First-principles data

Task: estimate the MS0 result for Ba2AcLaO4I2 (Pm) (Amm2 order with 76% unlike pairs) (remark: doubtful: it includes the strain energy of another functional's geometry).
Answer: energy relative to the Amm2 ordering with 53% unlike pairs -13.39 meV per atom